Calculated properties

compound, space group, method, result
FrKF₂, "R3̄m, No. 166", r²SCAN, calculated bandgap 5.8 eV
TiMoAl, "P6₃/mmc, No. 194", GGA-PBEsol, C33 395.5 GPa; C44 40.80 GPa; unscreened plasma energy averaged over polarisation directions 4.180 eV; free-carrier plasma energy in the ab plane 4.481 eV; intraband plasma energy for polarisation parallel to the c axis 3.501 eV; (ρλ)_avg over directions 12.83 10⁻¹⁶ Ω m²